First-principles data

| compound | space group | system | method | remark | result |
|---|---|---|---|---|---|
| RuO2 | P42/mnm | interstitial S, most stable site, S next to 3 O, host Ru displaced off the lattice sites | r2SCAN meta-GGA | run without spin, though r2SCAN would give the crystal moments | vibrational energy ħω of S in the fixed host (lowest of three modes) 75 meV; vibrational energy ħω of S in the fixed host (middle of three modes) 82 meV; vibrational energy ħω of S in the fixed host (highest of three modes) 85 meV |
| rhodium silicide | Pnma | interstitial sulfur diffusion, S replacing Si by kick-out, maximum-energy transition state for migration along [010], coordination of S: 3 Si + 4 Rh, host Si shifted off lattice sites | r2SCAN meta-GGA | - | vibrational energy ħω of S in the fixed host (lower of two modes across the path) 33 meV; vibrational energy ħω of S in the fixed host (higher of two modes across the path) 47 meV |